Compound  Space group  System  Method  Remark  Isotropic hyperfine coupling constant of ¹⁸¹Ta [MHz]
monoclinic ZrO2  P21/c, #14  Ta_Zr–Ga_Zr pair, charge +1, spin 1/2, about C1 symmetry, nucleus: Ta with 7 O at 1.95 to 2.26 Å, part of the defect, 4.1 Å from the atom with the most spin  HSE06  transition-metal guests' couplings missed their lab check; a lower, rearranged state exists; the PAW potential made test molecules' isotropic parts too large; the isotropic part lacks core polarization; in a test radical the isotropic part was over 25% off the all-electron value  0.78
zinc blende GaAs  F-43m, #216  Ta_i center, charge +2, spin 3/2, about Td symmetry, nucleus: Ta with 4 Ga at 2.67 to 2.68 Å and 6 As at 2.84 Å, part of the defect and with the most spin  PBEsol on HSE06 geometries  transition-metal guests' couplings missed their lab check; much of the isotropic part may be the PAW potential's error; the PAW potential made test molecules' isotropic parts too large; the orbital term is left out, and may be large; the isotropic part lacks core polarization  -89.2
ordered Hf0.5Zr0.5O2  Pc, #7  Ta_Hf–Si_Hf pair, polar orthorhombic phase, Hf and Zr in alternate (001) planes, charge 0, spin 1/2, about C1 symmetry, nucleus: Ta with 7 O at 1.95 to 2.39 Å, part of the defect and with the most spin  DD-PBE0 on HSE06 geometries  transition-metal guests' couplings missed their lab check; this charge is never the stable one; much of the isotropic part may be the PAW potential's error; the PAW potential made test molecules' isotropic parts too large; the orbital term is left out, and may be large; the isotropic part lacks core polarization  -532